Simulation summary

| Formula | Case | Method | DOS near E_F (about ±0.2 eV) [states/eV per atom] |
|---|---|---|---|
| Ag2Sn | thin film exposing the (100) face, with a thickness of about 7 Å | HISS | 0.336 |